Simulation summary

hexagonal HgPbSeTe (space group P63mc) (+2.4% biaxial strain in the (0001) plane) was studied in PBE+D3(BJ), where its E(ε) − E(0) equals 5.699 meV atom⁻¹ and its average of the two in-plane principal stresses (tension taken as positive) equals 0.965 GPa.

Zr10AlPb6Sn (space group P-31m) (+0.75% uniaxial strain along [11-20]) was studied in MACE-MPA-0 (machine-learned potential), where its E(ε) − E(0) equals 0.643 meV atom⁻¹ and its longitudinal stress in uniaxial tension (+) or compression (−) equals 1.197 GPa.

CsCl-type ZrCu (+2% biaxial strain in the (111) plane, other dimensions held) was studied in PET-OMat-S (machine-learned potential), where its E(ε) − E(0) equals 10.55 meV atom⁻¹ and its average of the two in-plane principal stresses (tension taken as positive) equals 4.668 GPa.

rock-salt YN (space group Fm-3m) (-1.5% uniaxial strain along [110]) was studied in MACE-MPA-0 (machine-learned potential), where its E(ε) − E(0) equals 3.145 meV atom⁻¹ and its longitudinal stress in uniaxial tension (+) or compression (−) equals -4.568 GPa.

rhombohedral B2AsSb (space group R3m) (-2% uniaxial strain along [0001]) was studied in MACE-MPA-0+D3(BJ) (machine-learned potential), where its E(ε) − E(0) equals 3.843 meV atom⁻¹ and its longitudinal stress in uniaxial tension (+) or compression (−) equals -3.878 GPa.

Within PET-MAD-S 1.6 (machine-learned potential), orthorhombic HgBaGeSe4 (space group Ama2) (+1.8% shear strain between [001] and [010]) is found to have an E(ε) − E(0) of 0.696 meV atom⁻¹ and a shearing stress of 0.385 GPa.

Within WC, marcasite-type FeSe2 (+1% biaxial strain in the (010) plane) is found to have an E(ε) − E(0) of 3.256 meV atom⁻¹ and an average of the two in-plane principal stresses (tension taken as positive) of 3.069 GPa.

orthorhombic PbBaO3 (space group Imma) (+0.8% biaxial strain in the (001) plane) was studied in DFT-PBE, where its E(ε) − E(0) equals 0.951 meV atom⁻¹ and its average of the two in-plane principal stresses (tension taken as positive) equals 1.341 GPa.

Within PET-OMAD-S (machine-learned potential), orthorhombic MoTa2CN2 (space group Amm2) (+1.2% shear strain between [001] and [100]) is found to have an E(ε) − E(0) of 0.889 meV atom⁻¹ and a shearing stress of 2.093 GPa.

Within DFT-PBEsol, a sheet of Ge2SSe (+0.5% biaxial strain in its plane) is found to have an E(ε) − E(0) of 0.216 meV atom⁻¹ and a mean in-plane 2D stress (positive = tensile) of 0.343 N/m.

α-Si3N4 (-1.5% uniaxial strain along [0001]) was studied in PET-MAD-S 1.6 (machine-learned potential), where its E(ε) − E(0) equals 2.966 meV atom⁻¹ and its longitudinal stress in uniaxial tension (+) or compression (−) equals -6.072 GPa.

rhombohedral W3Ti5C4 (space group R3m) (-1% biaxial strain in the (0001) plane) was studied in PET-MAD-S 1.6 (machine-learned potential), where its E(ε) − E(0) equals 2.935 meV atom⁻¹ and its average of the two in-plane principal stresses (tension taken as positive) equals -3.760 GPa.